Calculations on an added hydrogen atom in amorphous Ru80P20 (multi-cell average, minimum-energy site) with r²SCAN (remark: a learned potential made the glass) yield a hydrogen–host closest-approach distance of 1.81 Å and a number of host atoms coordinating H of 4.